First-principles data

Ti4CdSiC2 (P-6m2) was studied in DFT (r2SCAN), where its a-axis length equals 3.070 angstrom, its cell length c equals 13.60 angstrom, its mass per unit volume equals 5.324 g/cm^3 and its mean nearest-neighbour (NN) spacing equals 2.297 angstrom. Ir2AgCu3Al2 (R3m) (+1% biaxial strain in the (0001) plane) was studied in DFT (r2SCAN), where its a-axis length equals 4.288 angstrom, its cell length c equals 20.40 angstrom, its mass per unit volume equals 11.30 g/cm^3, its mean nearest-neighbour (NN) spacing equals 2.509 angstrom, its shortest Ag–neighbor distance in the first coordination shell equals 2.545 angstrom and its longest center-to-vertex distance in the Ag coordination polyhedron equals 2.641 angstrom.